Calculations on Pd3 cluster adsorbed on clean TiN(100) (best structure from the search, no reaction with the substrate) with r2SCAN+rVV10 (remark: this method missed its lab check; this method wrongly makes the bulk metal magnetic) yield an energy per atom relative to the bulk metal of 1.12 eV. With r2SCAN+rVV10, we obtain for Cu_3 cluster on Si(100)-(2×1) with F on both dimer atoms, one apiece (minimum-energy geometry found, adsorbate–surface reaction allowed) (remark: this method missed its lab check; an atom lies within the surface; it reacts with the surface, and a lower structure may well be missing) an energy per atom relative to the bulk metal of 1.24 eV and a binding energy per atom against free atoms (positive if bound) of 2.89 eV. With r2SCAN+rVV10, we obtain for Rh2 cluster on freestanding monolayer MoS2 with one in 16 top S atoms missing (best structure from the search, no reaction with the substrate) (remark: this method missed its lab check) an energy per atom relative to the bulk metal of 1.67 eV and a binding energy per atom against free atoms (positive if bound) of 4.12 eV.